According to r2SCAN meta-GGA, an O atom (bonded to 2 Ga and 1 Zn; 2.80 Å from the defect) at an O vacancy (charge +2; the missing O was bonded to 2 In and 1 Ga; nearest metals In at 2.5 Å, In at 2.6 Å, Ga at 2.6 Å, Ga at 3.2 Å and Zn at 3.2 Å) in melt-quenched amorphous InGaZnO4 (quench rate 3 K/ps) (remark: such values missed their lab check; a learned potential made the glass) has a quadrupole coupling C_Q of ¹⁷O of 5.32 MHz and a field-gradient asymmetry η of 0.87.